Calculated properties

r²SCAN gives MoReS2Te2 (Imm2) (-0.8% biaxial strain in the (001) plane) a volume of 22 Å³ per atom.